{"compound": "(111) surface of iridium with 25% of its fcc hollows occupied by oxygen in a 2×2 superstructure", "system": "surface Ir atom (bonded to H and 9 Ir; 1.2 Å below the adsorbate-free surface's top heavy atom) beside reacted SiH4 (split into SiH2 (on Ir and O) and 2 × H (on Ir)), coverage 0.98 per nm²", "method": "PBEsol ΔSCF on r²SCAN+rVV10 geometries", "remark": "its lab check passed, but had no case like this; other products may be lower", "Ir 4f7/2 XPS peak position on a Fermi-referenced binding-energy scale calibrated with one measured line [eV]": 60.17, "binding energy offset of the iridium 4f7/2 photoemission peak from the substrate's own peak [eV]": -0.64}